Simulation summary

[r2SCAN+rVV10] HgZnTe2 (Cm): band gap pressure coefficient = 72.2 meV/GPa, calculated slope of Eg versus the natural logarithm of volume = -3.43 eV, calculated direct-gap volume deformation potential aV = -3.43 eV, bulk modulus −V(∂P/∂V) = 47.5 GPa
[r²SCAN] CsNH2SO3 (Pnma): band gap pressure coefficient = 232 meV/GPa, calculated slope of Eg versus the natural logarithm of volume = -4.09 eV, calculated direct-gap volume deformation potential aV = -3.78 eV, bulk modulus −V(∂P/∂V) = 17.7 GPa
[r2SCAN+U+rVV10] MnF5 (P21): band gap pressure coefficient = -102 meV/GPa, calculated slope of Eg versus the natural logarithm of volume = 1.53 eV, calculated direct-gap volume deformation potential aV = 1.53 eV, slope of ln(magnetic moment) vs. ln(volume) = -0.29, bulk modulus −V(∂P/∂V) = 15.0 GPa
[r2SCAN+rVV10] NaB3H8 (Pmmn): band gap pressure coefficient = -181 meV/GPa, calculated slope of Eg versus the natural logarithm of volume = 3.24 eV, calculated direct-gap volume deformation potential aV = 3.24 eV, bulk modulus −V(∂P/∂V) = 17.9 GPa
[r2SCAN+U+rVV10] Fe3(O2)4(PO4)2 (P-1): band gap pressure coefficient = -8.3 meV/GPa, calculated slope of Eg versus the natural logarithm of volume = 0.12 eV, calculated direct-gap volume deformation potential aV = 0.21 eV, slope of ln(magnetic moment) vs. ln(volume) = 0.03, bulk modulus −V(∂P/∂V) = 13.8 GPa
[r2SCAN+rVV10] PdGeTeS2 (C2/m): band gap pressure coefficient = -103 meV/GPa, calculated slope of Eg versus the natural logarithm of volume = 2.36 eV, calculated direct-gap volume deformation potential aV = 2.36 eV, bulk modulus −V(∂P/∂V) = 23.0 GPa
[r²SCAN] AgRuTeO6 (P-31c): band gap pressure coefficient = -49.8 meV/GPa, calculated slope of Eg versus the natural logarithm of volume = 3.15 eV, calculated direct-gap volume deformation potential aV = 3.19 eV, slope of ln(magnetic moment) vs. ln(volume) = 0.52, bulk modulus −V(∂P/∂V) = 63.3 GPa
[r2SCAN+rVV10] Sr4GeP4 (P-43n): band gap pressure coefficient = -19.8 meV/GPa, calculated slope of Eg versus the natural logarithm of volume = 1.05 eV, calculated direct-gap volume deformation potential aV = 1.05 eV, bulk modulus −V(∂P/∂V) = 53.1 GPa
[r²SCAN] Sr3MgGe2O8 (C2/c): band gap pressure coefficient = 30.3 meV/GPa, calculated slope of Eg versus the natural logarithm of volume = -2.90 eV, calculated direct-gap volume deformation potential aV = -2.90 eV, bulk modulus −V(∂P/∂V) = 96.0 GPa
[r2SCAN+rVV10] C9H14Br5Cu2N (P-1): band gap pressure coefficient = -80.9 meV/GPa, calculated slope of Eg versus the natural logarithm of volume = 1.01 eV, calculated direct-gap volume deformation potential aV = 0.82 eV, slope of ln(magnetic moment) vs. ln(volume) = 0.35, bulk modulus −V(∂P/∂V) = 12.5 GPa
[r2SCAN+rVV10] CrPS4 (C2/m): band gap pressure coefficient = -34.1 meV/GPa, calculated slope of Eg versus the natural logarithm of volume = 0.86 eV, calculated direct-gap volume deformation potential aV = 0.86 eV, slope of ln(magnetic moment) vs. ln(volume) = 0.12, bulk modulus −V(∂P/∂V) = 25.4 GPa
[r2SCAN+U] Ti2V2O7 (C2/m): band gap pressure coefficient = 4.8 meV/GPa, calculated slope of Eg versus the natural logarithm of volume = -0.67 eV, calculated direct-gap volume deformation potential aV = -0.31 eV, slope of ln(magnetic moment) vs. ln(volume) = 0.12, bulk modulus −V(∂P/∂V) = 138 GPa
[r²SCAN] Ru2As3P (Pm): band gap pressure coefficient = -1.7 meV/GPa, calculated slope of Eg versus the natural logarithm of volume = 0.28 eV, calculated direct-gap volume deformation potential aV = -1.30 eV, bulk modulus −V(∂P/∂V) = 168 GPa
[r²SCAN] Bi24V2O41 (P222): band gap pressure coefficient = -51.2 meV/GPa, calculated slope of Eg versus the natural logarithm of volume = 2.89 eV, bulk modulus −V(∂P/∂V) = 56.5 GPa
[r2SCAN+rVV10] Hf3ZrS8 (R-3m): band gap pressure coefficient = -183 meV/GPa, calculated slope of Eg versus the natural logarithm of volume = 5.09 eV, calculated direct-gap volume deformation potential aV = 5.55 eV, bulk modulus −V(∂P/∂V) = 27.8 GPa
[r²SCAN] LaWN3 (R3c): band gap pressure coefficient = -28.2 meV/GPa, calculated slope of Eg versus the natural logarithm of volume = 5.04 eV, calculated direct-gap volume deformation potential aV = 4.28 eV, bulk modulus −V(∂P/∂V) = 179 GPa
[r2SCAN+U] cotunnite-type MnF2 (Pnma): band gap pressure coefficient = 55.8 meV/GPa, calculated slope of Eg versus the natural logarithm of volume = -4.44 eV, calculated direct-gap volume deformation potential aV = -4.54 eV, slope of ln(magnetic moment) vs. ln(volume) = 0.07, bulk modulus −V(∂P/∂V) = 79.6 GPa [lab value: MnF2 (rutile, P42/mnm): bulk modulus = 89.44 GPa (293 K, adiabatic, Hill average of single-crystal constants, pulse ultrasonic)]
[r2SCAN+rVV10] C6H8CuIN2 (P21/c): band gap pressure coefficient = -129 meV/GPa, calculated slope of Eg versus the natural logarithm of volume = 1.52 eV, calculated direct-gap volume deformation potential aV = 0.93 eV, bulk modulus −V(∂P/∂V) = 11.8 GPa
[r2SCAN+rVV10] C14H8Cd3N10S6 (P-1): band gap pressure coefficient = -90.9 meV/GPa, calculated slope of Eg versus the natural logarithm of volume = 1.36 eV, calculated direct-gap volume deformation potential aV = 1.44 eV, bulk modulus −V(∂P/∂V) = 15.0 GPa
[r2SCAN+rVV10] La2CuScTe5 (Cmc21): band gap pressure coefficient = -23.3 meV/GPa, calculated slope of Eg versus the natural logarithm of volume = 1.33 eV, calculated direct-gap volume deformation potential aV = 1.33 eV, bulk modulus −V(∂P/∂V) = 56.9 GPa
[r²SCAN] barite-type SrSO4: band gap pressure coefficient = 92.5 meV/GPa, calculated slope of Eg versus the natural logarithm of volume = -6.23 eV, calculated direct-gap volume deformation potential aV = -5.95 eV, bulk modulus −V(∂P/∂V) = 67.4 GPa [lab value: bulk modulus = 82.5 GPa (celestite, isotropic polycrystalline average)]
[r2SCAN+rVV10] C12H24MnN10O10 (P-1): band gap pressure coefficient = -207 meV/GPa, calculated slope of Eg versus the natural logarithm of volume = 3.33 eV, calculated direct-gap volume deformation potential aV = 3.30 eV, slope of ln(magnetic moment) vs. ln(volume) = 0.00, bulk modulus −V(∂P/∂V) = 16.1 GPa
[r²SCAN] LaY3O6 (C2): band gap pressure coefficient = 15.2 meV/GPa, calculated slope of Eg versus the natural logarithm of volume = -2.10 eV, calculated direct-gap volume deformation potential aV = -3.00 eV, bulk modulus −V(∂P/∂V) = 139 GPa
[r²SCAN] CaMn2As2 (I4/mmm): band gap pressure coefficient = -46.5 meV/GPa, calculated slope of Eg versus the natural logarithm of volume = 2.38 eV, calculated direct-gap volume deformation potential aV = 1.32 eV, slope of ln(magnetic moment) vs. ln(volume) = 0.38, bulk modulus −V(∂P/∂V) = 51.3 GPa